Crystal; System; Functional; d(Ru–S), mean over bonds between added atoms and substrate [Å]
hcp Ru(11-20) with one adsorbed S atom per cell; 80 Å² surface cell; r2SCAN; 2.49